Computed values

Q: What does HSE06 hybrid DFT give for Ta-site Re in beta-Li<sub>3</sub>TaO<sub>4</sub> (C2/c, #15) (1 in every 4 substituted) (remark: doubtful: differences from other cells or methods may come from unequal k-meshes, smearings or other settings)?
A: The largest spin moment on one atom is 1.026 μB.